Computed values

With DFT (r2SCAN), we obtain for SrNbSbO6 in P-31c an energy above the convex hull of 58 meV per atom, an atomisation energy per atom of 5.64 eV atom⁻¹, a ρ_calc of 5.06 g/cm³ and a formation energy E_f calculated with spin–orbit coupling (SOC) of -2.543 eV atom⁻¹.